compound  system  functional  hole mass (harmonic mean over directions) [m_e]
ordered SnSe0.25S1.75  atomically thin sheet  GGA-PBEsol  0.469